Task: estimate the DFT-r2SCAN result for an O atom (bonded to 1 In, 1 Ga and 1 Zn; 3.56 Å from the defect) at an O vacancy with one H 2.1 Å away (charge -1; as H on metal; the missing O was bonded to 2 In, 1 Ga and 1 Zn; the metals nearest to the vacant site are In at 1.3 Å, In at 2.1 Å, Ga at 2.3 Å, Zn at 2.7 Å and Ga at 3.4 Å) in a-InGaZnO4 (cooling rate 3 K/ps) (remark: such values missed their lab check; a learned potential made the glass; metals trap two of the electrons, and in HSE06 such forms are almost never as stable as charge +1).
Answer: NQCC C_Q for ¹⁷O 5.12 MHz and quadrupolar asymmetry parameter ηQ 0.43

Task: estimate the HSE06 on r2SCAN geometries result for an O atom (bonded to 3 In and 1 Zn; 2.94 Å from the defect) at an O vacancy holding one H (charge +1; as H on metal; the missing O was bonded to 2 In and 2 Zn; nearest metals Zn at 1.8 Å, In at 2.2 Å, In at 2.2 Å, Zn at 2.9 Å and Zn at 3.5 Å) in amorphous In-Ga-Zn oxide (In:Ga:Zn = 5:1:3) (remark: such values missed their lab check; a learned potential made the glass).
Answer: NQCC C_Q for ¹⁷O 2.82 MHz

Task: estimate the LAK on r2SCAN geometries result for an O atom (bonded to 1 Ga and 2 Zn; 3.30 Å from the defect) at an O vacancy holding two H (charge +2; as one H on metal and a hydroxyl; the missing O was bonded to 2 Ga and 1 Zn; nearest metals Ga at 1.8 Å, Ga at 2.1 Å, Zn at 2.5 Å, Ga at 2.9 Å and Ga at 3.1 Å) in a-GaZnO (Ga:Zn = 5:1) (remark: such values missed their lab check; a learned potential made the glass).
Answer: NQCC C_Q for ¹⁷O 4.48 MHz

Task: estimate the DFT-r2SCAN result for an O atom (bonded to 2 Ga; 3.21 Å from the defect) at an O vacancy (charge +2; the missing O was bonded to 1 In and 2 Ga; nearest metals In at 2.1 Å, Ga at 2.2 Å, Ga at 2.4 Å, Ga at 3.0 Å and Ga at 3.7 Å) in a-InGaO (In:Ga = 1:2) (remark: such values missed their lab check; a learned potential made the glass; includes a lasting rearrangement of the glass).
Answer: NQCC C_Q for ¹⁷O -6.24 MHz and quadrupolar asymmetry parameter ηQ 0.60